Tb2Al in Pnma by DFT-r2SCAN => α²F-weighted log-average phonon energy from r2SCAN 9.7 meV, clean-limit London penetration depth (r2SCAN) 103 nm, r2SCAN superconducting coherence length in the clean limit 186 nm, spread of SC gap Δ(k) over the FS, r2SCAN 50 %, λ⟨ω²⟩ (r2SCAN) 110 meV²
hexagonal Au₂In₃ in P6₃/mmc by DFT-r2SCAN => α²F-weighted log-average phonon energy from r2SCAN 7.8 meV, London magnetic penetration depth of the defect-free crystal 37 nm, r2SCAN superconducting coherence length in the clean limit 1926 nm, λ⟨ω²⟩ (r2SCAN) 51 meV²
tetragonal Mo₂Tc₅Ge₂ in I4/mmm by DFT-r2SCAN => α²F-weighted log-average phonon energy from r2SCAN 16.8 meV, clean-limit London penetration depth (r2SCAN) 58 nm, r2SCAN superconducting coherence length in the clean limit 25 nm, spread of SC gap Δ(k) over the FS, r2SCAN 71 %, λ⟨ω²⟩ (r2SCAN) 359 meV²
Nd8Th in I4/mmm by DFT-r2SCAN => α²F-weighted log-average phonon energy from r2SCAN 7.3 meV, clean-limit London penetration depth (r2SCAN) 75 nm, r2SCAN superconducting coherence length in the clean limit 48 nm, spread of SC gap Δ(k) over the FS, r2SCAN 20 %, λ⟨ω²⟩ (r2SCAN) 67 meV²